Calculated properties

Formula	Symmetry	Functional	Result
monoclinic strontium cobalt oxide SrCo3O6	C2/m	r2SCAN+U	minimum cobalt–oxygen bond distance d_min 1.88 Å; minimum strontium–oxygen bond distance d_min 2.49 Å
hexagonal lanthanum gold oxide LaAuO2	P6_3/mmc	r2SCAN meta-GGA	minimum gold–oxygen bond distance d_min 2.00 Å; minimum lanthanum–oxygen bond distance d_min 2.44 Å
monoclinic Ba-Sr compound Ba5Sr7	C2/m	r2SCAN meta-GGA	closest Sr–Sr contact distance 4.21 Å; minimum barium–strontium bond distance d_min 4.23 Å
cubic quadruple perovskite CdMn7O12	-	r2SCAN+U	minimum manganese–oxygen bond distance d_min 1.93 Å; minimum cadmium–oxygen bond distance d_min 2.64 Å
rhombohedral scandium rhodium oxide Sc6RhO12	R-3	r2SCAN meta-GGA	minimum rhodium–oxygen bond distance d_min 1.93 Å; minimum scandium–oxygen bond distance d_min 2.03 Å
orthorhombic Hf-Ta-Cr compound HfTaCr	Imma	r2SCAN meta-GGA	closest Cr–Cr contact distance 2.62 Å; minimum tantalum–chromium bond distance d_min 2.65 Å; minimum hafnium–chromium bond distance d_min 3.06 Å
SrLa2Ag3	P4/mmm	r2SCAN meta-GGA	minimum lanthanum–silver bond distance d_min 3.24 Å; minimum strontium–silver bond distance d_min 3.44 Å
tetragonal Zr-Cr-Pd compound Zr2CrPd	P4/mmm	r2SCAN meta-GGA	minimum zirconium–chromium bond distance d_min 2.84 Å; minimum zirconium–palladium bond distance d_min 2.90 Å
tetragonal nickel rhodium silicide Ni3Rh4Si	I4/mmm	r2SCAN meta-GGA	minimum nickel–rhodium bond distance d_min 2.49 Å; minimum rhodium–silicon bond distance d_min 2.49 Å
Sr3Ge3Si	C2/m	r2SCAN meta-GGA	minimum germanium–silicon bond distance d_min 2.48 Å; closest Ge–Ge contact distance 2.62 Å; minimum strontium–germanium bond distance d_min 3.04 Å
rhombohedral H3SI	R3m	r2SCAN+rVV10	minimum hydrogen–sulfur bond distance d_min 1.40 Å; minimum hydrogen–iodine bond distance d_min 2.43 Å
monoclinic strontium cobalt niobium oxide Sr3Co2NbO9	C2	r2SCAN+U	minimum cobalt–oxygen bond distance d_min 1.78 Å; minimum niobium–oxygen bond distance d_min 1.92 Å; minimum strontium–oxygen bond distance d_min 2.58 Å
trigonal cesium plutonium tin iodide CsPuSnI6	P312	r2SCAN+rVV10	minimum plutonium–iodine bond distance d_min 3.10 Å; minimum tin–iodine bond distance d_min 3.17 Å; minimum cesium–iodine bond distance d_min 3.76 Å
monoclinic hafnium vanadium oxide HfV2O6	Cm	r2SCAN+U	minimum vanadium–oxygen bond distance d_min 1.76 Å; minimum hafnium–oxygen bond distance d_min 2.07 Å
RbPbGaSe3	Cmcm	r2SCAN+rVV10	minimum gallium–selenium bond distance d_min 2.36 Å; minimum lead–selenium bond distance d_min 3.03 Å; minimum rubidium–selenium bond distance d_min 3.47 Å
tetragonal LaPtSiN	P4/nmm	r2SCAN meta-GGA	minimum silicon–nitrogen bond distance d_min 1.73 Å; minimum lanthanum–nitrogen bond distance d_min 2.43 Å; minimum platinum–silicon bond distance d_min 2.43 Å